Within r²SCAN molecular dynamics, the recoil ejection of SiF from the surface of F-passivated 2×1 Si(100) surface with each dimer atom capped by a single F (kick 25° from the outward normal at a random open azimuth to the group SiF as a whole, which has 3 Si-Si bonds to the surface and whose Si lies 1.51 Å below the highest atom, 1.18 nm² cell at 0 K, one trajectory after a recoil of 8.762 eV) is found to have a rise of the SiF (at 10.4 fs) of 0.55 Å, a rise of the SiF (at 20.09 fs) of 1.00 Å, a rise of the SiF (at 33.67 fs) of 1.51 Å, a rise of the SiF (at 52.88 fs) of 2.07 Å, a rise of the SiF (at 70.94 fs) of 2.51 Å and a rise of the SiF (at 95.08 fs) of 3.00 Å.